Calculated properties

Within HSE06, a defect pair of zirconium replacing silicon and tin replacing silicon in quartz (SiO2) (P3221, No. 154) (charge +1, spin 1/2, about C1 symmetry, nucleus: Si with 4 O at 1.60 to 1.61 Å, 3.38 Å from the atom with the most spin) (remark: the isotropic part lacks core polarization) is found to have a smallest-magnitude principal value of the ²⁹Si hyperfine tensor of 0.47 MHz, an intermediate-magnitude principal value of the ²⁹Si hyperfine tensor of 1.57 MHz and a ²⁹Si HF tensor principal value A_ii (largest in magnitude) of 1.71 MHz.

a metal–ferroelectric–metal stack (P4mm PbZr0.5Ti0.5O3 (001) film, NiAl (001) electrodes with Ni termination, short-circuited) (17 cation planes thick, ending in (Zr,Ti)O2, ordered alloy, CsCl-type NiAl strained to fit the film, abrupt single-domain model) was studied in RPBE on r²SCAN+rVV10 geometries (remark: not checked against measurements; carriers spilled into the film in r2SCAN+rVV10, so barriers and fields reflect a pinned band edge, not the interface), where its E_z in the film (+z along the out-of-plane polarization) equals -3.8 MV/cm.

aluminum at the Σ7 (321)[-111] symmetric tilt grain boundary in fcc iridium (Ir-site substitution at the loosest site, GB area per solute 0.83 nm²) was studied in r2SCAN (remark: this method missed its lab check), where its energy of the segregated solute minus that of the solute on a substitutional site in bulk Ir equals -0.08 eV.

Within r²SCAN+rVV10//rev-vdW-DF2, an adsorbed C2H5 layer on ZrAl3(110) (D0₂₃ structure, Al-terminated) (A = 1.47 nm²) (remark: not checked against measurements; the surface itself rearranges; may be far too high, as forms that rebuild the surface were set aside) is found to have a mean reaction energy per adsorbate for forming the adlayer from CH4(g) and H2(g), at 7.5 nm⁻² of 1.45 eV.

Within LAK on r²SCAN geometries, an In atom (bonded to 6 O; 2.82 Å from the defect) at interstitial H (charge -1; as H on metal; nearest metals In at 1.9 Å, In at 2.2 Å, In at 2.7 Å, In at 2.8 Å and Ga at 2.9 Å) in amorphous In-Ga-Zn-O (In:Ga:Zn = 3:2:1) (remark: such values missed their lab check, which had only other elements; a learned potential made the glass; usually not the lowest form at this charge) is found to have a ¹¹⁵In nuclear quadrupole coupling constant (C_Q) of 199 MHz.

the aqueous cleavage of the Si-P bond of SiH2(OH)-PH2 (a cluster model of phosphorus-doped silicon) by HF2⁻ with NH4⁺ (extra explicit H2O: 3, etchant: 1 mol/L, preassociated, mechanism: associative) was studied in r²SCAN-D4/SMD//B3LYP-D4 (remark: this method missed its lab check), where its ΔG_RC relative to isolated reactants (T = 25 °C) equals 19.3 kJ/mol, its Gibbs free energy of the first transition state (Si-F bond formation and 2 H transfers) relative to the separated reactants at 25 °C equals 52.7 kJ/mol, its relative Gibbs energy of the intermediate adduct (25 °C, separated reactants taken as zero) equals 37.1 kJ/mol, its free energy at 25 °C of the transition state TS2 for Si–P cleavage with 2-fold H transfer relative to the reactants at infinite separation equals 40.3 kJ/mol and its relative free energy of the product complex (PC) at 25 °C, with the sum of the isolated reactants set to zero equals -70.2 kJ/mol.

Within r²SCAN on HSE06 geometries, a defect pair of hydrogen in an interstitial position and an oxygen monovacancy in zircon-type ZrSiO4 (charge 0, spin 1/2, about Cs symmetry, nucleus: Zr with 7 O at 2.14 to 2.29 Å, with the most spin) (remark: hardly checked against measurements for such a metal; this charge is never the stable one; the orbital term is left out, and may be large; the isotropic part lacks core polarization; in a test radical the isotropic part was over 25% off the all-electron value) is found to have an anisotropic component (A∥ − A_iso)/2 of the ⁹¹Zr hyperfine tensor of -13.5 MHz.

Within spin-polarized r²SCAN+rVV10 on geometries relaxed without spin, a tetragonal BaTiO3(001) thin film (space group P4mm) with platinum (001) top and bottom electrodes shorted together (17 cation monolayers, TiO2 terminal planes, fcc Pt electrodes at the film's in-plane lattice, atomically sharp monodomain model, top-interface terminating cations all swapped for Hf, P↑ (toward the top interface)) (remark: the same calculation in HSE06 missed its lab check) is found to have an n-type Schottky barrier with polarisation pointing away from the interface of 0.37 eV, an E_C − E_F at the interface that the polarisation points towards of 0.62 eV, a hole Schottky barrier height with polarization pointing away from the interface of 1.86 eV and a hole barrier height for polarization directed toward the interface of 1.61 eV.

Mercury replacing gallium in alpha-GaN (charge 0, spin 1/2, about Cs symmetry, nucleus: Ga with 4 N at 1.93 to 1.94 Å, 1.94 Å from the atom with the most spin, mean of 2 alike) was studied in DD-PBE0 on HSE06 geometries (remark: the isotropic part lacks core polarization), where its ⁶⁹Ga isotropic hyperfine coupling equals -82.1 MHz and its Ga-69 dipolar hyperfine constant A_dip (A∥ = A_iso + 2A_dip) equals 1.17 MHz.

The band of the Si-Si stretch of SiH2 bonded to two Si (mixed with the Si-Si stretch of SiH3 bonded to Si; one mode per cell) at the reacting site after the step Si2H6(g) → Si2H5* + H* (at the two atoms of one dimer (bare Si and bare Si)) on Si(001)-2×1 with adsorbed H on all spectator sites (simulation cell of 2.4 nm²) was studied in r²SCAN+rVV10 (remark: the product may have lower forms), where its vibrational frequency in the harmonic approximation equals 472 cm⁻¹.

The band of the S-H stretch of weakly hydrogen-bonded SH bonded to Ge (3 modes per cell) on (2×1)-reconstructed Ge(100) surface with each dimer capped by one SH and one H and all SH on the same side of the row (simulation cell of 1.3 nm²) was studied in PBEsol (remark: not checked against measurements; rough, from few k-points), where its per-cell infrared absorption intensity summed over x and y in the surface plane equals 870 km/mol.

Within rev-vdW-DF2, the band of the Hf-O stretch of O bonded to Hf and Zr (one mode per cell) at the reacting site before the step O-HfCl3* + H2O → O-HfCl2(OH)* + HCl (earlier: HfCl4 binds at O-H and loses Cl as HCl) on hydroxylated monoclinic ZrO2(-111), with 4.5 bridging OH per nm² (1.3 nm² cell) (remark: such values missed their lab check in r2SCAN+rVV10) is found to have a vibrational frequency in the harmonic approximation of 720 cm⁻¹.

Within r²SCAN-D4//ωB97X-D3(BJ), the gas-phase dissociation Sc(OH)(OEt)2 → Sc(OH)(OEt) + OEt (remark: not checked against measurements; a structure keeps a stray imaginary mode) is found to have a bond cleavage energy at 0 K of 4.68 eV.

A defect pair of zinc replacing gallium and arsenic on the gallium site in zinc-blende GaAs (most stable configuration of each charge state) was studied in HSE06, where its Ω_rel for q = -1 with E_F at the valence-band maximum equals 10.1 Å3, its trace of the relaxation volume tensor for q = -1, E_F at the CBM equals -8.7 Å3, its minimum dE_f/dε over defect orientations for biaxial tensile strain in the (001) plane, q = -1, E_F at the VBM equals -53 meV/%, its (dE_f/dε_∥)_max over orientations, (001) biaxial strain, tension positive, q = -1, E_F = E_VBM equals -50 meV/%, its rate of change of the formation energy with uniaxial-stress tensile strain along [110], q = -1, Fermi energy at the valence band edge, lowest value over orientations equals -42 meV/% and its strain coefficient of the formation energy (tension positive) for uniaxial loading along [110] with free lateral relaxation, most positive over orientations, charge -1, Fermi level at E_V equals -7 meV/%.

A C atom (bonded to 2 H and 2 C; one of 2 alike) of intact adsorbed BuSH on bare Pnma-NiSi(010) (shortest cell edge along b) (adsorption density 0.89 nm⁻²) was studied in r²SCAN ΔSCF on r²SCAN+rVV10 geometries (remark: not checked against measurements; the thin slab distorts; the surface is metastable, as it has a lower form; at best metastable, as a reacted form is lower; the hole is probably overscreened in this small cell), where its core-level C 1s binding-energy shift (relative to C bonded to 2 H and 2 C in gaseous BuSH, the lower in binding energy of 2 such, after adding the adsorbate-free surface's work function) equals -0.89 eV, its initial-state part of the C 1s shift (relative to C bonded to 2 H and 2 C in gaseous BuSH, the lower in binding energy of 2 such, after adding the adsorbate-free surface's work function) equals 0.76 eV and its final-state (screening) part of the C 1s shift (relative to C bonded to 2 H and 2 C in gaseous BuSH, the lower in binding energy of 2 such, after adding the adsorbate-free surface's work function) equals -1.65 eV.

Within RPBE-D3//r²SCAN+rVV10, MgCp2 adsorbed on bare In0.5Ga0.5As(110) (molecularly adsorbed at 0.69 per nm²) (remark: the same calculation in r2SCAN+rVV10 missed its lab check; partly dissociated, with a bond stretched by over 18%; the alloy is an ordered stand-in) is found to have an adsorption energy E_ads (negative = exothermic) of -0.94 eV.